With EAM (force field), we obtain for Co$_{3}$Pt$_{2}$ (P$\bar{3}$m1, trigonal) (remark: without LO-TO splitting) a highest phonon wavenumber at q = 0 (without LO–TO splitting) of 315 cm^-1.
Calculations on ZrRe2Pd9 (P4/mmm) with PBEsol+SOC (remark: doubtful) yield a magnetic moment of 0.22 μB per atom.